DFT results

Crystal & Symmetry & System & Theory & Remark & Result \\
\hline
Cu₂CdGeSe₃S & Cm & - & MACE-MPA-0 (machine-learned potential) & - & E_form -0.36 eV/atom \\
Sr₄Ta₃NbO₁₄ & Amm2 & - & DFT-r2SCAN & - & density ρ 6.495 g/cc; average nearest-neighbor distance 2.044 Å; length of lattice vector a 5.712 Å; lattice parameter b 3.968 Å; unit-cell edge length c 27.30 Å; average distance from Ta to its 6 nearest neighbors 1.997 Å \\
Mg₃PtAu₂ (101) surface & P4/mmm & 6.0 Å slab & BEEF-vdW & doubtful: it includes the strain energy of another functional's geometry & specific surface energy 1.10 J m-2 \\
CaGa₄ (100) surface & I4/mmm & 6.5 Å slab & r2SCAN+D3(BJ)-ATM & doubtful: it includes the strain energy of another functional's geometry & specific surface energy 0.91 J m-2 \\
Ni₂AgSn & - & thin (100)-oriented layer, approximately 9 Å in thickness, {0001}-oriented in the parent hexagonal frame, antimony in place of the outermost tin & vdW-DF2 & - & calculated band gap E_g 0.00 eV \\
FrScSe₂ & P6₃/mmc & point defect Ra(Fr), site fraction 1/8 & HISS & doubtful & total spin moment per cell 0.500 Bohr magnetons; maximum local spin moment 0.029 Bohr magnetons \\
GeSc₂Te₄ & I4̄ & - & PET-MAD-S 1.6 (machine-learned potential) & - & E_form -0.78 eV/atom \\
Fe₁₄CoNi & I4/mmm & - & WC & doubtful: it includes the strain energy of another functional's geometry & enthalpy of mixing ΔH_mix from the P4/mmm end members Fe₇Co and Fe₇Ni -0.150 meV atom⁻¹ \\
TeSO4 & Ima2 & (100) surface, 9.9 Å film & DFT-HSE06 & - & EA 3.99 eV \\
ZrTa₂SiC₄ & P3m1 & point defect Y(Zr), site fraction 1/4 & DFT-r2SCAN & - & substitution energy 0.68 eV \\
tetragonal strontium hafnate & - & point defect Ti(Sr), site fraction 1/8 & DFT-PBEsol & - & total spin moment per cell 2.001 Bohr magnetons; maximum local spin moment 1.542 Bohr magnetons \\
NaBeP (112̄0) surface & P6̄m2 & 3.7 Å slab & SCAN & - & VBM depth below vacuum 3.36 eV \\